Relaxed structures from a DFT study of the gas-phase protolysis SnCl2 + H2O2 → Sn(OOH)Cl + HCl

They can include metastable forms and fragments. Learned potentials proposed many of the starting structures.

A free molecule (1 Cl, 1 H, 2 O and 1 Sn atoms, singlet), relaxed in ωB97X-D3(BJ):
5
pbc="F F F"
Sn -0.912 0.077 -1.163
Cl -0.185 -2.085 -0.482
O 0.743 1.038 -0.409
O -0.053 0.856 0.813
H 0.407 0.113 1.242

The reactants' complex (2 Cl, 2 H, 2 O and 1 Sn atoms, singlet), relaxed in ωB97X-D3(BJ):
7
pbc="F F F"
Sn -1.35 -0.534 -1.047
Cl 0.929 -0.577 -1.837
Cl -1.098 -2.236 0.608
O 0.776 1.523 0.451
H 1.159 1.026 -0.309
O -0.369 0.737 0.754
H -0.047 0.061 1.38
